HSE06 (partly with r²SCAN force constants) + T-matrix and Boltzmann transport gives Mg incorporated on the C sublattice (Mg_C) in 4H-SiC (4H, C(k) site, q = +4, off-center Mg (vacancy-interstitial-like), no phonon-carrier scattering, n_def = 1×10²⁰ cm⁻³, orientational average) (remark: the same calculation in r2SCAN missed its lab check on dopants that give free carriers; from a small supercell, whose images affect the defect strongly; rough, as an atom is too loosely held to be harmonic) a lattice thermal conductivity κ_L at room temperature in the mass-only approximation for defect scattering of 426 W/m-K.